Task: estimate the r2SCAN ΔSCF on r2SCAN+rVV10 geometries result for a Cl atom (in BCl2; bonded to B) of reacted BCl3 (split into BCl2 (on O and Zn) and Cl (on Zn)) on bare wurtzite ZnO(10-10) (coverage 0.75 per nm²) (remark: its lab check passed, but had no case like this; other products may be lower).
Answer: EB(Cl 2p3/2) (adsorbate-free surface E_vac = 0, calibrated to one experimental line) 205.65 eV

Q: What does HSE06 ΔSCF on r2SCAN+rVV10 geometries give for a Cl atom (bonded to Ga; accepting 2 H bonds from O) of intact adsorbed GaMe2Cl on α-cristobalite SiO2(101) surface with 4.9 single silanol groups per nm² (coverage 0.61 per nm²) (remark: its lab check passed, but had no case like this)?
A: The EB(Cl 2p3/2) (adsorbate-free surface E_vac = 0, calibrated to one experimental line) is 204.27 eV.